Simulation summary

Task: estimate the r2SCAN meta-GGA result for CuMo$_2$Cl$_7$ (space group P2$_1$/m, no. 11).
Answer: cell volume per atom 26.3 Å^3/atom

Task: estimate the the Wannier-Mott model (on r2SCAN's masses and permittivity) result for YTh$_2$SiN$_5$ (space group Ccce, no. 68) (remark: by the Wannier-Mott model).
Answer: calculated E$_b$ of the optical-gap exciton 0.09 eV

Q: What does DFT (PBE) give for TiP (space group P6$_3$/mmc, no. 194)?
A: The modulus of rigidity is 92 GPa and the Young modulus is 226 GPa.

Q: What does the RPA on the volume (on PBEsol's orbitals) give for Sr2(CN2)Br2 (space group C2/m)?
A: The V$_{RPA}$ is 22.64 Å^3/atom.

Task: estimate the r2SCAN meta-GGA result for Ag$_2$Se (space group Pnma, no. 62).
Answer: theoretical density 8.00 g cm⁻³, energy relative to competing phases 9 meV per atom and crystal binding energy relative to isolated atoms 2.88 eV per atom
When Ag2Se (P212121) is measured, the cohesive energy is 2.91 eV per atom (heats of formation). When Ag2Se (α, orthorhombic, P212121) is measured, the density is 8.25 g/cm³ (pycnometric).

Q: What does r2SCAN+rVV10 give for K$_2$Na$_2$SiSe$_4$ (space group Ccc2, no. 37)?
A: The calculated minimum vertical gap between the valence and conduction bands is 2.59 eV.

Task: estimate the PBE linear response, Monte Carlo result for FeCo2Be (space group Fm-3m) (transition: Curie).
Answer: Curie temperature from linear response 920 K

Q: What does r2SCAN+D4 give for AsI$_3$ (space group P2$_1$2$_1$2$_1$, no. 19)?
A: The net spin moment is 0.00 μ_B/atom.